Simulation summary

With ωB97X-D3(BJ), we obtain for the gas-phase silylation VOCl3 + Si2Cl6 → VO(SiCl3)Cl2 + SiCl4 (remark: a species has a lower, rearranged form) a V-Si distance (new bond in the first product) of 2.43 Å, a V-Si Mayer bond order (new bond in the first product) of 0.88 and a Hirshfeld charge on the V in the first product of 0.37 e.